DFT results

crystal & space group & case & theory & remark & result \\
\hline
Ruddlesden-Popper Ba2PbO4 & I4/mmm & - & DFT-HSE06 & - & net magnetic moment 0.00 μB/atom \\
Mn$_{4}$ScN$_{5}$(105) slab & Immm & - & DFT-PBEsol & - & surface energy 1.03 J/m2 \\
CsAlTe$_{2}$ & I$\bar{4}$2d & Be at the Al position & r2SCAN, against HSE06's band edges & relaxed again to a volume 9% larger than its try's & dopant acceptor level above the valence-band top 0.72 eV; defect's deepest level, from the nearer band edge 0.72 eV \\
Cd$_{5}$Ga$_{6}$O$_{14}$ & Cmc2$_{1}$ & - & DFT-r2SCAN & - & shear modulus 35 GPa; Young's modulus 94 GPa \\
Ta7CuC8 & Fm-3m & - & DFT-r2SCAN & - & volume 11.1 Å³/atom \\
LiBaCuSiTe4 & I-4 & (001) surface & DFT-r2SCAN & - & surface energy 0.31 J/m2 \\
Ag$_{23}$CuS$_{8}$Br$_{8}$ & Cm & - & r2SCANh & - & computed band gap 1.52 eV \\
Ba$_{6}$Sr$_{21}$O$_{26}$ & Fm$\bar{3}$m & - & DFT-r2SCAN & - & volume 18.4 Å³/atom \\
ZrGaAl & Cmmm & - & DFT-r2SCAN & - & bulk modulus 109 GPa \\
InAl(BO3)2 & R-3 & - & DD-r2SCANH with spin-orbit coupling & - & excess of the least direct gap over the band gap by DD-r2SCANH 0.06 eV \\
Ni$_2$HoB$_2$ & C2/c & - & DFT-r2SCAN & - & bulk modulus 177 GPa \\
Ag$_{2}$GeSe$_{2}$S & Cmc2$_{1}$ & - & derived from HSE06, and from the study of doping limits (r2SCAN+rVV10, against HSE06's band edges) & - & span between the two doping limits 1.11 eV \\
BaPbS2 & I41/amd & - & r2SCAN+rVV10 & - & density 5.77 g/cm³; energy above competing phases 14 meV/atom; cohesive energy 4.42 eV/atom \\
Li2LaAlTe4 & I-42m & (100) surface & r2SCAN+rVV10 & - & ionization energy 6.19 eV \\
PtBiSb(100) slab & P2$_{1}$3 & - & RPBE & - & adsorption energy of H by RPBE 0.13 eV \\
Nb$_{4}$O$_{5}$N$_{3}$ & Pmm2 & - & DFT-r2SCAN & - & shear modulus 56 GPa; Young's modulus 152 GPa \\